Calculated properties

Calculations on Pt3CuAl4 (space group Pmmm) with r²SCAN yield a D_calc of 11.18 g/cc, a mean NN distance of 2.619 Å, a lattice constant a of 3.282 Å, a b lattice parameter of 4.137 Å, a unit-cell parameter c of 8.280 Å and a mean bond length between the Pt site and its 8 nearest neighbours of 2.645 Å.
In experiments on BaCuSb (P63/mmc), a = 4.614, c = 9.412 Å (BeZrSi type). With r²SCAN, we obtain for BaCuSb (space group P6_3/mmc) a D_calc of 6.103 g/cc, a mean NN distance of 2.962 Å, a lattice constant a of 4.598 Å, a unit-cell parameter c of 9.588 Å and a mean bond length between the Ba site and its 12 nearest neighbours of 3.577 Å.
Calculations on Zn4Si3GeO12 (space group P-1) (at 10 gigapascals) with HSE06+BSE yield a refractive index at λ = 589 nm from the Bethe–Salpeter equation of 1.976.
Calculations on Pt5S3Se6Te (space group P3m1) (+0.75% (0001) biaxial strain) with rev-vdW-DF2 yield an atomic volume of 20 Å³/atom.
Calculations on MoRh2Co (space group Cmcm) with PBEsol (remark: doubtful) yield a magnetization M of 0.1 μB/atom.
With r²SCAN, we obtain for In4Hf3PbTe4 (space group Pm) (remark: doubtful: it includes the strain energy of another functional's geometry) an E_f of 0.0 eV per atom.
Calculations on InB3AsSb3 (space group Amm2) with LDA yield an atomic volume of 20 Å³/atom.
With rVV10, we obtain for AtIBr2 (space group Cmc2_1) a distance from astatine to the furthest atom in its first coordination sphere of 3.054 Å.
Calculations on CuV2O6 (space group P-1) (-1% uniaxial strain along [001]) with MACE-MPA-0+D3(BJ) (machine-learned potential) yield an atomic volume of 12 Å³/atom.
Calculations on SrMg2P2 (space group I4/mmm) with LMBJ yield an electron effective mass m* of 0.33 m_0.
With LDA, we obtain for AgLiIn2Te4 (space group C2) a calculated band gap of 0.8 eV.
With r2SCAN+rVV10, we obtain for Ge2SiC (space group R-3m) (at 1.5 gigapascals) a DOS within ~0.2 eV of E_F of 0.193 states/eV per atom.
With PBEsol, we obtain for Pb3Si6C (space group Imm2) a DOS within ~0.2 eV of E_F of 0.226 states/eV per atom.
With HSE06, we obtain for K2Pd2CoS4 (space group Fmmm) ((010)-layered antiferromagnetic order) a largest atomic spin magnetic moment of 1.077 μB.
With r²SCAN, we obtain for Pd2AgCu3 (space group P4/mmm) a B_0 of 154 GPa.
With PBEsol, we obtain for YNiS3 (space group Pnma) (-3% (001) biaxial strain) a lattice constant a of 6.653 Å, a b lattice parameter of 8.621 Å, a unit-cell parameter c of 5.972 Å, a D_calc of 4.727 g/cc, a mean NN distance of 2.379 Å and a shortest Ni–neighbor distance in the first coordination shell of 2.269 Å.